| Formula | Space group | measured | Functional | Result |
|---|---|---|---|---|
| rhombohedral SrBaPI | R-3m, #166 | - | DFT-r2SCAN | mass per unit volume 4.21 g/cm³; E_hull (compound itself excluded from the hull) 8 meV per atom; cohesive energy per atom 3.81 eV per atom |
| orthorhombic Nb₃LiO₆ | Immm, #71 | - | r2SCAN+D4 | mass per unit volume 5.47 g/cm³; E_hull (compound itself excluded from the hull) 25 meV per atom; total DOS at the Fermi energy 0.08 per eV per atom |
| orthorhombic Bi₂Sr₂O₅ | Pnma, #62 | Bi2Sr2O5 (phase not stated): density = 6.628 g/cm³ (from XRD lattice parameters) | DFT-r2SCAN | mass per unit volume 6.55 g/cm³; E_hull (compound itself excluded from the hull) -26 meV per atom; cohesive energy per atom 4.61 eV per atom |
| trigonal BaRa₂TeS₂ | P-3m1, #164 | - | r2SCAN+rVV10 | mass per unit volume 5.69 g/cm³; E_hull (compound itself excluded from the hull) 36 meV per atom; cohesive energy per atom 4.58 eV per atom |
| tetragonal Nb₃Pb₂O₉ | P4/mmm, #123 | - | DFT-r2SCAN | mass per unit volume 7.22 g/cm³; E_hull (compound itself excluded from the hull) 63 meV per atom; cohesive energy per atom 6.06 eV per atom; total DOS at the Fermi energy 0.25 per eV per atom |
| orthorhombic U₅Si₂B₄ | Immm, #71 | - | DFT-r2SCAN | mass per unit volume 13.33 g/cm³; cohesive energy per atom 5.95 eV per atom; total DOS at the Fermi energy 1.146 per eV per atom |
| hexagonal In₄Co₂Lu₃ | P-6, #174 | - | DFT-r2SCAN | mass per unit volume 9.85 g/cm³; E_hull (compound itself excluded from the hull) 3 meV per atom; cohesive energy per atom 3.95 eV per atom; total DOS at the Fermi energy 0.32 per eV per atom |
| orthorhombic CuLi₅S₃ | Cccm, #66 | - | DFT-r2SCAN | mass per unit volume 2.40 g/cm³; E_hull (compound itself excluded from the hull) 18 meV per atom; cohesive energy per atom 3.57 eV per atom |
| clinopyroxene MgGeO₃ | - | MgGeO3 (ilmenite, R-3): density = 4.97 g/cm³ | DFT-r2SCAN | mass per unit volume 4.43 g/cm³; E_hull (compound itself excluded from the hull) -8 meV per atom; cohesive energy per atom 5.17 eV per atom |
| Na2MgSnGe4 | I-42d | - | DFT-r2SCAN | mass per unit volume 4.20 g/cm³; E_hull (compound itself excluded from the hull) 38 meV per atom; cohesive energy per atom 2.98 eV per atom |
| monoclinic BiGdSr₂O₆ | P2₁/c, #14 | - | DFT-r2SCAN | mass per unit volume 7.00 g/cm³; E_hull (compound itself excluded from the hull) -42 meV per atom; cohesive energy per atom 5.32 eV per atom |
| BeMnVO7 | P21 | - | DFT-PBE | mass per unit volume 2.12 g/cm³; cohesive energy per atom 5.35 eV per atom |